Task: estimate the r2SCAN+rVV10 result for CoNi<sub>3</sub>GeSi<sub>3</sub> (No. 6).
Answer: density of states within about 0.2 eV of the Fermi level 0.258 states/eV per atom

Q: What does r2SCAN meta-GGA give for ordered Ba<sub>0.5</sub>Ca<sub>0.5</sub>F<sub>2</sub> (No. 123) (biaxial ε<sub>∥</sub> = +2%, (001) plane)?
A: The lattice constant a is 4.154 Å, the lattice constant c is 5.879 Å, the density is 4.147 g/cm³, the mean distance to the nearest neighbour is 2.490 Å, the shortest distance from F to its first shell of neighbours is 2.462 Å and the longest distance from F to its first shell of neighbours is 2.938 Å.

Q: What does DFT (PBE) give for Pb<sub>2</sub>TiRuO<sub>6</sub> (lead titanium ruthenium oxide) (No. 123)?
A: The energy of formation is -1.6 eV per atom.

In experiments on BaO (NaCl structure, Fm-3m) at ambient pressure, the band gap is 3.98 eV (2 K, direct, at X).
Q: What does GW (G0W0@PBE) give for rock-salt barium monoxide (under 2 GPa pressure)?
A: The calculated band gap is 3.2 eV.

Q: What does DFT (PBE) give for CoPtGeSi (No. 4) (uniaxial [100] strain of +2.4%)?
A: The density of states within about 0.2 eV of the Fermi level is 0.550 states/eV per atom, the energy relative to the unstrained cell is 1.371 meV/atom and the uniaxial stress, positive in tension is 1.047 GPa.

Q: What does rev-vdW-DF2 give for ordered W<sub>0.25</sub>Mo<sub>0.75</sub>Te<sub>2</sub> (No. 25) (remark: doubtful)?
A: The hole mass (harmonic mean over directions) is 1.515 m_e.

Task: estimate the DFT (PBEsol) result for rock-salt zirconium mononitride.
Answer: density of states within about 0.2 eV of the Fermi level 0.336 states/eV per atom and mean Fermi velocity 10.14 10⁵ m/s

Task: estimate the r2SCAN meta-GGA result for a 2D sheet of TiSnSe<sub>4</sub> (titanium tin selenide) (strained +1.5% along both in-plane axes) (remark: doubtful).
Answer: density of states within about 0.2 eV of the Fermi level 0.197 states/eV per atom